CoZr₆Cl₁₅ (Im3̄m); DFT-r2SCAN; vibrational free energy F_vib at T = 50 K: 34 meV/atom; vibrational free energy F_vib at T = 100 K: 30 meV/atom; vibrational free energy F_vib at T = 200 K: 12 meV/atom; vibrational free energy F_vib at T = 298 K: -17 meV/atom; vibrational free energy F_vib at T = 600 K: -147 meV/atom; vibrational free energy F_vib at T = 1000 K: -378 meV/atom
Mg2SeS (P3m1); DFT-r2SCAN; largest electro-optic tensor element rij: 1.52 pm/V; largest EO figure of merit n³r: 12.4 pm/V; largest n³r divided by the dielectric constant along the field: 1.78 pm/V
CsLuS₂ (P6₃/mmc); r²SCAN+rVV10 and r²SCAN; effective LO phonon energy ħω_LO: 33 meV
NbSbO₄ (Pnna), electrons in the conduction band; r²SCAN + SOC; Seebeck coefficient at 600 K and a carrier concentration of 1e+18 cm⁻³: -715 uV/K; Seebeck coefficient at 600 K and a carrier concentration of 1e+19 cm⁻³: -517 uV/K; Seebeck coefficient at 600 K and a carrier concentration of 1e+20 cm⁻³: -320 uV/K; Seebeck coefficient at 600 K and a carrier concentration of 1e+21 cm⁻³: -141 uV/K